First-principles data

Compound; Symmetry; Case; Method; Result
Ag2ZnSnS4; I-42m; -1% biaxial strain in the (110) plane; PBEsol; "E(ε) − E(0) 1.418 meV/atom; average in-plane stress (σxx + σyy)/2 (tensile > 0) -1.019 GPa"
monoclinic InAlBP3; Cm; +1.2% uniaxial strain parallel to [010]; PBEsol+D3; "E(ε) − E(0) 1.143 meV/atom; axial stress under uniaxial loading (tensile positive) 1.627 GPa"